| Crystal | Space group | Method | Formation enthalpy [eV/atom] |
|---|---|---|---|
| CdPbSe6Sn4 | C2/m | TPSS | -0.50 |